DFT results

We ran PBEsol ΔSCF on r2SCAN+rVV10 geometries on a surface Si atom (bonded to 3 Si, and to N of the adsorbate; 0.2 Å below the adsorbate-free surface's top heavy atom) beside reacted SiH2(NEt2)2 (split into C4H12NSi (on Si) and C4H10N (on Si)) on adsorbate-free Si(100) with buckled Si-Si dimers in a p(2×2) arrangement (at a coverage of 0.42/nm²) (remark: its lab check passed, but had no case like this; other products may be lower) and found that its core-level Si 2p3/2 binding energy (from the vacuum level of the adsorbate-free surface, calibrated to one measured line) is 104.63 eV and its core-level Si 2p3/2 binding-energy shift (relative to the substrate's own line) is 0.29 eV.